Computed values

AlH3F* → AlH2F* + H* on the Al-terminated Al3Ti(110) surface by harmonic transition-state theory on RPBE//rev-vdW-DF2 → log10(k_f/s⁻¹) at 200 °C 13.0, log10(k_f/s⁻¹) at 300 °C 13.0, log10(k_f/s⁻¹) at 400 °C 13.0, log10 of the reverse reaction rate per site in s⁻¹ at unit coverages and 300 °C 11.9
molybdenum [Im-3m], Ag replacing Mo at a ⟨100⟩ dislocation of edge character, ⟨100⟩(011) slip system, dislocation line along ⟨011⟩, one defect every 8.9 Å along the dislocation by RPBE on PBEsol geometries (remark: the same calculation in r2SCAN missed its lab check in other metals) → defect–dislocation binding energy, positive for attraction 1.34 eV
reaction Ru(C6H6)(chd)* → Ru(C6H6)* + chd* on Ru(0001) precovered with 10.1 H per nm², 1.59 nm² cell, chd: 1,3-cyclohexadiene by harmonic transition-state theory on RPBE//rev-vdW-DF2 (remark: the search may have missed a lower arrangement of the layer; only an estimate, as no saddle converged; may be too fast, as any rise to the separated fragments isn't counted) → base-10 logarithm of the reaction probability per incident gas molecule at 300 °C, if not blocked by the layer -56.1
transition state for conversion of IrF6 and HI into IrF5I and HF by homogeneous vapor-phase protonolysis, quartet path, step 2 of 2 by ωB97X-D3(BJ) → distance between the H and F atoms that become bonded in the reaction 0.95 Å, Mayer bond order of the H–F bond formed in the reaction 0.87
amorphous Si2N2O with 1.7 NH2, 3.4 OH and 3.4 NH per nm², O atom (in C2H4O; bonded to C, and to Si of the surface) of reacted MeCHO (turned into C2H6NO (with NH2 from the slab, on Si)), 0.85 nm⁻² coverage by HSE06 ΔSCF on r2SCAN+rVV10 geometries (remark: not checked against measurements; one small patch, and a learned potential made the glass; the surface is metastable, as it has a lower form; other products may be lower) → core-level O 1s binding-energy shift (relative to O bonded to C in gaseous MeCHO) -1.28 eV
monoclinic hafnium(IV) oxide, O-site P, oxygen site having 3 hafnium neighbours, mean distance 2.08 Å, excess of spin-up over spin-down worth 1 μB at charge +2 and 0 μB at charge +1, charge +1 relaxed to a metastable form by DD-r2SCAN (remark: it has rearranged away from the named sites; one charge is never the lowest (negative U); such values missed their lab check) → structural relaxation energy of the q = +2 state from the atomic positions of the q = +1 state 1.00 eV, S (q = +2, from the q = +1 geometry) 25, effective phonon energy ħΩ in charge state +2, along the +2/+1 configuration coordinate 33 meV, structural relaxation energy of the q = +1 state from the atomic positions of the q = +2 state 1.01 eV, S (q = +1, from the q = +2 geometry) 26, effective phonon energy ħΩ in charge state +1, along the +2/+1 configuration coordinate 33 meV
slab model of the tetragonal ZrO2 (101) surface (P42/nmc, free-standing, 5 cation layers), planes indexed using lattice constants 3.6, 3.6, 5.2 Å, surface oxygen replaced by NH, 4 on each face of the 45 Å² cell by r2SCAN+rVV10 (remark: not checked against measurements) → ECoN in cation layer 1 from the surface (mean of both sides) 5.8, ECoN in cation layer 2 from the surface (mean of both sides) 7.0, ECoN in cation layer 3 from the surface (mean of both sides) 6.9
gallium mononitride [P63mc], Mg_Ga at an a-type edge threading dislocation, Burgers vector 1/3⟨11-20⟩, line along [0001], glide plane (1-100), core structure: 5/7 ring, one defect per 10.4 Å of line by DFT-r2SCAN → d_NN(Mg), bulk, q = -1 2.04 Å, Löwdin charge of Mg in the bulk, charge state -1 1.64 e
bare (101)-oriented anatase TiO2 substrate, ordered monolayer of the thiol C11H24OS (R-SH → RS* + H*, R = 11-hydroxyundecyl, H* on a surface anion), 5.17 molecules per square nanometre, with 2 in the computational cell by rev-vdW-DF2 (remark: this kind of calculation missed its lab check; such changes were mostly too negative; protons moved, so the layer isn't quite the equation's product) → coating-induced vacuum level shift without band bending -0.45 eV
ScAl7N8 [Cm], Sc-site Ti, ordered phase of the alloy by G0W0 from r2SCAN + r2SCAN relaxation energies (remark: less sure for a partly filled d or f shell; the host's gap may be too narrow; not converged with the cell's size; not checked against measurements) → trap level E_t − E_v (+1/0) 4.28 eV
B-diniobium pentoxide, Ti at an interstitial site by r2SCAN with HSE06 band edges + a polaron self-interaction correction (remark: a lower state may be missing; less sure for a partly filled d or f shell; the host's gap is unsure) → trap level E_t − E_v (+4/+3) 3.15 eV, trap depth E_c − E_t (+4/+3) 0.91 eV
antipolar o-Hf0.5Zr0.5O2 (Pbca) with 6.25% Ga cation substitution compensated by 1.56% vacancies on the O sublattice, epitaxially strained to the (001) plane of the polar phase at +3% biaxial strain, in its own lowest-energy orientation, single Hf15Zr15Ga2O63 SQS by r2SCAN+rVV10 → CN_eff(O) 3.3, average length of bonds to O 2.143 Å
non-crystalline SiO2, one H2 molecule, most favorable site in one cell, center to nearest glass atom 3.22 Å before insertion, shortest contact after insertion 2.97 Å for H–O by r2SCAN on r2SCAN+rVV10 geometries (remark: not checked against measurements; a learned potential made the glass) → E_sol (vs. free gas, < 0 if bound) -0.04 eV
amorphous Ga-Zn oxide (Ga:Zn = 1:5), Zn atom (bonded to 4 O; 3.52 Å from the defect) at interstitial H (charge +1; as a hydroxyl; nearest metals Ga at 2.3 Å, Zn at 2.6 Å, Ga at 2.7 Å, Zn at 2.9 Å and Zn at 3.1 Å) by DFT-r2SCAN (remark: such values missed their lab check; a learned potential made the glass) → zinc-67 quadrupolar coupling C_Q 26.9 MHz, EFG asymmetry parameter η 0.28
SrZn11 [I41/amd], at the r2SCAN equilibrium geometry by DFT-HSE06 → average Fermi velocity 9.36 ×10⁵ m/s
one Bi atom on substrate-free monolayer 1H-MoTe2 with one vacant Mo site by r2SCAN+rVV10 (remark: this method missed its lab check) → adsorption energy at the most stable site, relative to the isolated atom (positive = bound) 2.68 eV, energy of the transition state for crossing the sheet, with the free atom as zero -0.49 eV, formation energy at the most stable site, referenced to bulk Bi -0.13 eV, transition-state energy for passing through the sheet, relative to bulk Bi 2.06 eV, energy change from an adatom on the pristine sheet to the most stable site -2.31 eV, transition-state energy for passing through the sheet, relative to an adatom on the pristine sheet -0.12 eV
rutile MgF2 [P42/mnm], Si on F's site by r2SCAN with HSE06 band edges (remark: an unsure finite-size correction; such peaks were too low in GaN) → emission peak energy for radiative hole capture in charge state +2 2.51 eV
isolated neutral Rh–Pt atom pair, classical trajectories on the repulsive branch of the lowest potential curve found, at the stated c.m. energy by scalar-relativistic MP2 (remark: not checked against measurements) → σ_m at 100 eV 5.06 Å²
2H-tungsten(IV) selenide, W-site Zn by r2SCAN+rVV10 with HSE06 band edges → minimum stable charge state -2 e
polar orthorhombic HfO2 (space group Pca2_1) with 6.25% of the cations replaced by Lu and 6.25% by Nb, stress-free, Hf28Lu2Nb2O64 SQS supercell, one configuration by r2SCAN+rVV10 → calculated density 10.254 g/cm^3, effective polar optical phonon frequency 307 cm-1
isolated neutral Sr–Tc atom pair, different orbitals for different spins, lowest state found by scalar-relativistic r2SCAN → ⟨S²⟩ at 2.2 Å 4.05, ⟨S²⟩ at 2.4 Å 4.18
an isolated pair of neutral N and La atoms, lowest electronic state found, positive if the La end is positive by scalar-relativistic r2SCAN → electric dipole moment at an internuclear distance of 0.5 Å 1.75 D, electric dipole moment at an internuclear distance of 0.6 Å 3.22 D, electric dipole moment at an internuclear distance of 0.7 Å 3.25 D, electric dipole moment at an internuclear distance of 0.8 Å 1.46 D, electric dipole moment at an internuclear distance of 0.9 Å 2.29 D, electric dipole moment at an internuclear distance of 1 Å 2.58 D
gaseous [ZnH(NH2)]2 by PBE0-D3(BJ) → Zn-L bond length (L bound through H) 1.536 Å, Zn-L bond length (L bound through N) 2.019 Å, q(Zn) of the central atom, IAO 1.22 e, Bader partial charge on the Zn centre 0.93 e, M–M distance, where M is the central atom 2.926 Å
Si28B24N54C8H10 model of amorphous SiBCN with 8 at.% hydrogen, one HF molecule by transition-state theory on PBE0-D3(BJ) on r2SCAN+rVV10 geometries (remark: not checked against measurements; the glass is a bond-switching model; may hold only below about 10^-2 Pa; for the intact gas, which may also react with the glass; may be too low, as a cell with no path isn't counted; uncertain by an order of magnitude or more; a real film may be far more permeable; in some cells the gas reacts beyond the saddle) → common logarithm of the infinite-dilution permeability in mol m⁻¹ s⁻¹ Pa⁻¹ at T = 25 °C (median of 3 supercells) -13.7
polar orthorhombic ZrO2 (space group Pca2_1) with 12.5% of the cations replaced by Lu and 12.5% by Nb, fully relaxed, one Zr24Lu4Nb4O64 SQS, uniform shift-across (SA) switching path through Pbcm, O passing through the cation planes by DFT-r2SCAN (remark: the same calculation in r2SCAN+rVV10 missed its lab check; real films switch at far lower fields) → intrinsic switching field from the maximum slope of the energy path, forward 14.7 MV/cm, intrinsic E_c from the steepest slope of the path (backward) 14.9 MV/cm
gas-phase reaction SnI4 → SnI3 + I by CCSD(T)//PBE0-D3(BJ) → bond dissociation enthalpy at 298 K 221.4 kJ mol⁻¹
reaction of OH⁻ with Ge(GeH3)2F-H (a germanium cluster model) in water that breaks the Ge–H bond, 3 additional explicit H₂O, etchant at 1 mol L⁻¹, associative reaction path by r2SCAN-D4/SMD//B3LYP-D4 (remark: this method missed its lab check; no saddle was found, so a constrained structure stands in for it) → G(TS2) − G(separated reactants) for the Ge–H bond-breaking step at 25 °C 86.2 kJ mol⁻¹
reaction 1/2 IrSi(s) + Ir(EtCp)(cod)(g) → 1/2 Ir3Si(s) + 39/4 C(s) + 21/4 CH4(g), cod: 1,5-cyclooctadiene by optB88-vdW//rev-vdW-DF2 (remark: this method missed its lab check, putting depositions too far uphill) → electronic energy of reaction -6.01 eV, free energy change of the reaction at 200 °C, 1 bar of each gas -9.06 eV, free energy change of the reaction at 300 °C, 1 bar of each gas -9.62 eV, free energy change of the reaction at 400 °C, 1 bar of each gas -10.17 eV
the reaction Al(N(CH3)2)3F* → Al(N(CH3)2)2F* + N(CH3)2* on Al-terminated RuAl(100) by r2SCAN+rVV10//rev-vdW-DF2 (remark: the same calculation in rev-vdW-DF2 missed its lab check) → intrinsic activation energy of the surface step, from the adsorbed reactant 0.60 eV
Si(100)(2×1)-Cl, one Cl atop each dimer atom, etch step (*Si)2(*SiCl)Si• + F2(g) → (*Si)2(*SiCl)SiF + F(g) (the dangling bond taking F from F2), 1.18 nm² supercell by HSE06-D3(BJ)//r2SCAN+rVV10 with a CCSD(T) cluster correction (remark: not checked against measurements; other bonds change too) → ΔE_r from isolated reactants to desorbed products -4.22 eV
H-covered 4H-SiC(0001), reaction CH3(g) + H* → CH4(g) (abstraction by a radical) at a surface Si atom, 0.98 nm² cell by HSE06-D3(BJ)//r2SCAN+rVV10 (remark: not checked against measurements) → pre-reaction adsorption energy, negative when bound -0.12 eV, reaction energy after desorption of the gaseous product, relative to the separated reactants -0.80 eV, E(adsorbed products) − E(separated reactants), before desorption -0.93 eV, energy cost of desorbing the gaseous product from the surface 0.13 eV
Zr-on-N defect in suspended monolayer β-ZrNCl by r2SCAN+rVV10 + spin-orbit coupling (remark: an unsure charge correction; such values missed their lab check) → trap level E_t − E_v (−1/−2) 3.01 eV, trap depth E_c − E_t (−1/−2) -0.81 eV, ε(-1/-2) vs. vacuum -3.94 eV